Simulation summary

ωB97M-V//r²SCAN+rVV10 gives the etch step (*Si)2(*SiH)Si(OH) + HF(g) + HF(g) → (*Si)2(*SiH)SiF + HF(g) + H2O(g) (HF replacing OH, with a second HF as the proton's relay) on half-OH, half-H terminated Si(100)-(2×1) surface (one of each per dimer, every OH on the same side of the row) (1.18 nm² surface cell) (remark: r2SCAN+rVV10 missed its lab check on barriers; a barrierless path may exist; a higher saddle may lie on the way; the saddle covers only a later part of the step) an energy barrier from the adsorbed state of 0.42 eV, a transition-state energy relative to the separated reactants of -0.60 eV and an overall activation barrier including product desorption (maximum energy increase from any state to a subsequent one) of 0.85 eV.

ωB97M-V//r²SCAN+rVV10 gives the reaction CH3O3S* + H2 → MeSO3H + H* at a full inhibitor layer of methanesulfonic acid (bound by MeSO3H + OH* → CH3SO3* + H2O; 3.4 per nm²) on a-SiO2 with an OH site density of 4.1 sites/nm² (1.45 nm² supercell) (remark: r2SCAN+rVV10 missed its lab check on layers' densities and losses; one patch of a glass that a learned potential made; the slab has a lower form) a reaction barrier from the adsorbed state of 1.92 eV, a transition-state energy relative to the separated reactants of 1.79 eV, a ΔE_rxn (separated reactants → adsorbed products) of 0.56 eV, a reaction energy including product desorption, relative to the separated reactants of 1.32 eV and a desorption energy of the gaseous by-product of 0.77 eV.

rev-vdW-DF2//r²SCAN+rVV10 gives the reaction CH3* + H* → CH4(g) (recombinative desorption) at two neighbouring rebonded atoms at a step's foot (Si-CH3 and Ge-H) on otherwise clean Si(001)-(2×1) with rebonded SB step edges (4.73 nm² surface cell) (remark: r2SCAN+rVV10 missed its lab check on barriers; its electronic state is in doubt; the steps were kept buckled, though a level form with spins is lower in some methods) a ΔE‡ of 2.48 eV.